| crystal | symmetry | method | slope of ln(magnetic moment) vs. ln(volume) | bulk modulus [GPa] |
|---|---|---|---|---|
| Ag2Mn3(P2O7)2 | P-1 | r2SCAN+U | 0.03 | 99.8 |
| YTiSn intermetallic | P4/nmm | DFT (r2SCAN) | 0.47 | 80.5 |
| Fe3Ir13 intermetallic | Amm2 | DFT (r2SCAN) | 0.80 | 320 |
| Eu2Ru2O7 | Fd-3m | DFT (r2SCAN) | 0.31 | 181 |
| Mn4CoIrSi2 (manganese cobalt iridium silicide) | P-4m2 | DFT (r2SCAN) | 1.13 | 180 |
| Sr2Ti2O5 (strontium titanium oxide) | P4/mmm | r2SCAN+U | 3.80 | 130 |
| Ba2PdGa intermetallic | R3m | r2SCAN+rVV10 | -1.69 | 15.3 |
| La4FeZn intermetallic | C2/c | DFT (r2SCAN) | 1.54 | 29.5 |